[DD-RSH-CAM] In2CrAlO6 (space group R3): calculated band gap = 4.9 eV
[vdW-DF-C09] orthorhombic perovskite ZnGeO3(100) surface, film 5.1 angstroms in thickness: ionization energy = 6.2 eV